BaAg2HfSe4 in I222 by GGA-PBEsol -> E_form -1.0 eV atom⁻¹